Computed values

crystal & symmetry & system & theory & remark & result \\
\hline
tetragonal Mn₂K₂RbF₇ & I4/mmm & - & r²SCAN & not the ground state & largest spin moment on one atom 4.401 μB \\
orthorhombic As$_{2}$In$_{5}$N$_{2}$P(100) surface & Imm2 & 3.9 Å slab & LDA & doubtful: it includes the strain energy of another functional's geometry & surface energy 0.61 J/m2 \\
hexagonal AuCu$_{2}$ intermetallic & P6$_{3}$/mmc & neutral C at an interstitial site (C$_\text{i}$), cell size N$_{atoms}$ = 36 & r²SCAN & - & largest shift of a host atom 0.601 Å \\
MgHfTi2O7 & C2 & neutral Ti vacancy, 33-atom cell & HSE06 & - & mean outward shift of the defect site's first shell of neighbours 0.192 Å; largest shift of a host atom 0.538 Å \\
monoclinic MgSSeTe$_{2}$Zn$_{3}$ & C2 & - & HSE06 & - & calculated band gap 2.12 eV \\
monoclinic Fe$_{3}$Ir$_{8}$ intermetallic & C2/m & (100) surface plane, 8.1 Å slab & PBEsol+SOC & - & calculated band gap 0.00 eV \\
orthorhombic barium cadmium antimonide (Ba$_{2}$CdSb$_{2}$) & Ibam & - & r2SCAN+SOC & - & calculated widest gap near the Fermi level 0.381 eV; calculated gap between filled and empty levels 0.381 eV \\
tetragonal zirconium niobium nitride (ZrNb$_{2}$N) & P4/nmm & (100) surface plane, 6.6 Å slab & HSE06 & - & work function 3.39 eV \\
orthorhombic CaTi$_{3}$Bi$_{4}$ intermetallic & Fmmm & substitutional Ta impurity at the Ti site (TaTi) (site 2 of 2), 1 in every 12 substituted & PET-OMat-S (machine-learned potential) & - & substitution energy 1.08 eV \\
Hf4MoPd & P4/mmm & (110) surface, 7.0 Å film & PBEsol & - & surface energy 1.98 J/m2 \\
tetragonal calcium magnesium tungsten oxide (CaMgW$_{2}$O$_{8}$) & I-4 & - & r²SCAN & doubtful: the cell is unstable against strain in DFT & shear modulus (Hill average) 17.80 GPa; Young's modulus (Hill average) 50.23 GPa; Poisson's ratio (Hill average) 0.411 \\
trigonal barium molybdenum tungsten oxide (BaMoWO$_{6}$) & P312 & - & SCAN & - & density of states within about 0.4 eV of the Fermi level 0.259 states/eV per atom; spin polarisation near the Fermi level 99.43 %; largest spin moment on one atom 1.572 μB \\
HfZrNb2Se6Te2 & Pm & - & rVV10 & - & density of states within about 0.4 eV of the Fermi level 0.535 states/eV per atom; shear modulus (Hill average) 23.86 GPa; Young's modulus (Hill average) 59.11 GPa; highest zone-centre vibration of the computed cell 262.0 cm⁻¹; energy of mixing from HfNbSe3Te and ZrNbSe3Te in the Pm structure 2.143 meV/atom; Poisson's ratio (Hill average) 0.239 \\
orthorhombic Ru$_{4}$Ni intermetallic & Immm & - & SevenNet-0 (machine-learned potential) & - & volume 13.3 Å³/atom \\
YAlSi2 & P-3m1 & - & TM & doubtful: it includes the strain energy of another functional's geometry & formation energy -0.52 eV/atom \\
famatinite (Cu$_{3}$S$_{4}$Sb) & - & substitutional Ti impurity at the Sb site (TiSb), 1 in every 4 substituted & PBEsol & - & substitution energy -3.07 eV \\